Computed values

Compound, System, Functional, Remark, Result
an adlayer of Me-amd on Cu(111), "0.9 nm² cell, Me-amd: N,N'-dimethylacetamidinate", r2SCAN+rVV10//rev-vdW-DF2, not checked against measurements, "mean formation energy per adsorbate (1.1 per nm², against CH4(g), NH3(g) and H2(g)) 4.06 eV; mean formation energy per adsorbate (2.2 per nm², against CH4(g), NH3(g) and H2(g)) 4.05 eV; mean formation energy per adsorbate (3.3 per nm², against CH4(g), NH3(g) and H2(g)) 4.20 eV; mean formation energy per adsorbate (4.4 per nm², against CH4(g), NH3(g) and H2(g)) 4.72 eV"
an adlayer of Cp on Al-terminated Al3Ti(110), 1.4 nm² cell, rev-vdW-DF2, not checked against measurements, "mean formation energy per adsorbate (0.7 per nm², against CH4(g) and H2(g)) 5.18 eV; mean formation energy per adsorbate (1.4 per nm², against CH4(g) and H2(g)) 5.17 eV; mean formation energy per adsorbate (2.1 per nm², against CH4(g) and H2(g)) 5.21 eV; mean formation energy per adsorbate (2.9 per nm², against CH4(g) and H2(g)) 5.29 eV; mean formation energy per adsorbate (3.6 per nm², against CH4(g) and H2(g)) 5.39 eV; mean formation energy per adsorbate (4.3 per nm², against CH4(g) and H2(g)) 5.47 eV"
SiH adsorbed on Ir(211), 1.09 nm² surface supercell, rev-vdW-DF2, at best metastable in rev-vdW-DF2, "mean formation energy per adsorbate (14.6 per nm², against SiH4(g) and H2(g)) -1.34 eV"
adlayer of Cp on Si-terminated tetragonal WSi2(112), 1.24 nm² surface supercell, optB88-vdW//rev-vdW-DF2, not checked against measurements, "mean formation energy per adsorbate (0.8 per nm², against CH4(g) and H2(g)) 4.74 eV; mean formation energy per adsorbate (1.6 per nm², against CH4(g) and H2(g)) 4.83 eV; mean formation energy per adsorbate (2.4 per nm², against CH4(g) and H2(g)) 4.88 eV; mean formation energy per adsorbate (3.2 per nm², against CH4(g) and H2(g)) 4.92 eV; mean formation energy per adsorbate (4.0 per nm², against CH4(g) and H2(g)) 5.02 eV; mean formation energy per adsorbate (4.8 per nm², against CH4(g) and H2(g)) 5.26 eV"
atomic I adlayer on Si-terminated Mo3Si(110), 1.35 nm² surface supercell, rev-vdW-DF2, not checked against measurements, "mean formation energy per adsorbate (0.7 per nm², against I2(g)) -1.44 eV; mean formation energy per adsorbate (1.5 per nm², against I2(g)) -1.46 eV; mean formation energy per adsorbate (4.4 per nm², against I2(g)) -1.50 eV; mean formation energy per adsorbate (5.2 per nm², against I2(g)) -1.51 eV; mean formation energy per adsorbate (5.9 per nm², against I2(g)) -1.52 eV; mean formation energy per adsorbate (6.7 per nm², against I2(g)) -1.37 eV"
CHC-covered Si/Ti-terminated C54-TiSi2(131) (a < b < c setting), 1.11 nm² surface supercell, rev-vdW-DF2, not checked against measurements; the surface itself rearranges, "mean formation energy per adsorbate (6.3 per nm², against CH4(g) and H2(g)) 3.02 eV; mean formation energy per adsorbate (8.1 per nm², against CH4(g) and H2(g)) 3.27 eV; mean formation energy per adsorbate (9.0 per nm², against CH4(g) and H2(g)) 3.41 eV"
F adlayer on the Rh(111) surface, 1.01 nm² surface supercell, RPBE//rev-vdW-DF2, -, "mean formation energy per adsorbate (1.0 per nm², against F2(g)) -2.24 eV; mean formation energy per adsorbate (4.0 per nm², against F2(g)) -2.24 eV; mean formation energy per adsorbate (6.0 per nm², against F2(g)) -2.20 eV; mean formation energy per adsorbate (7.9 per nm², against F2(g)) -2.16 eV; mean formation energy per adsorbate (9.9 per nm², against F2(g)) -2.04 eV; mean formation energy per adsorbate (11.9 per nm², against F2(g)) -1.95 eV"
layer of SiH3 adsorbed on the nickel/silicon-terminated (010) face of NiSi (indexed with b < a < c), 1.16 nm² surface supercell, RPBE//rev-vdW-DF2, not checked against measurements, "mean formation energy per adsorbate (3.5 per nm², against SiH4(g) and H2(g)) -0.40 eV; mean formation energy per adsorbate (4.3 per nm², against SiH4(g) and H2(g)) -0.37 eV; mean formation energy per adsorbate (5.2 per nm², against SiH4(g) and H2(g)) -0.31 eV; mean formation energy per adsorbate (6.9 per nm², against SiH4(g) and H2(g)) -0.11 eV"
atomic F adlayer on Si-terminated NiSi2(111), 1.15 nm² surface supercell, r2SCAN+rVV10//rev-vdW-DF2, "not checked against measurements; the surface itself rearranges; may be far too high, as forms that rebuild the surface were set aside", "mean formation energy per adsorbate (10.4 per nm², against F2(g)) -4.13 eV; mean formation energy per adsorbate (13.0 per nm², against F2(g)) -4.09 eV; mean formation energy per adsorbate (16.5 per nm², against F2(g)) -4.03 eV; mean formation energy per adsorbate (17.4 per nm², against F2(g)) -4.00 eV; mean formation energy per adsorbate (18.2 per nm², against F2(g)) -4.00 eV"
an adlayer of CH on Co(0001), 0.85 nm² cell, rev-vdW-DF2, not checked against measurements, "mean formation energy per adsorbate (18.8 per nm², against CH4(g) and H2(g)) 1.38 eV"
N(CH3)2 overlayer on δ-Ni2Si(100) with Ni termination (Miller indices for b < a < c), 1.05 nm² surface supercell, RPBE//rev-vdW-DF2, "not checked against measurements; the surface itself rearranges; a forced packing, past saturation", "mean formation energy per adsorbate (7.6 per nm², against CH4(g), NH3(g) and H2(g)) 4.14 eV"
NH adlayer on the Si-terminated CoSi2(111) surface, 1.12 nm² surface supercell, r2SCAN+rVV10//rev-vdW-DF2, not checked against measurements; the surface itself rearranges; lies above a mixture of thinner and denser layers in rev-vdW-DF2, "mean formation energy per adsorbate (5.4 per nm², against NH3(g) and H2(g)) 0.02 eV; mean formation energy per adsorbate (8.1 per nm², against NH3(g) and H2(g)) 0.00 eV; mean formation energy per adsorbate (14.3 per nm², against NH3(g) and H2(g)) 0.15 eV"
F adlayer on the Mo(321) surface, 1.11 nm² surface supercell, r2SCAN+rVV10//rev-vdW-DF2, "the surface itself rearranges; may be far too high, as forms that rebuild the surface were set aside", "mean formation energy per adsorbate (21.6 per nm², against F2(g)) -3.79 eV"
adlayer of MeCp on Hf/N-terminated HfN(100), 1.03 nm² surface supercell, r2SCAN+rVV10//rev-vdW-DF2, not checked against measurements, "mean formation energy per adsorbate (1.0 per nm², against CH4(g) and H2(g)) 5.05 eV; mean formation energy per adsorbate (1.9 per nm², against CH4(g) and H2(g)) 4.98 eV"
N(CH3)2 adlayer on the Al/Ni-terminated NiAl(110) surface, 0.94 nm² surface supercell, optB88-vdW//rev-vdW-DF2, "not checked against measurements; a forced packing, past saturation; may be far too high, as forms that rebuild the surface were set aside", "mean formation energy per adsorbate (8.5 per nm², against CH4(g), NH3(g) and H2(g)) 3.43 eV"
adlayer of acac on Ru/Si-terminated CsCl-type RuSi(110), "1.7 nm² cell, acac: acetylacetonate", RPBE//rev-vdW-DF2, "not checked against measurements; the surface itself rearranges; a forced packing, past saturation", "mean formation energy per adsorbate (4.7 per nm², against CH4(g), H2O(g) and H2(g)) 8.16 eV"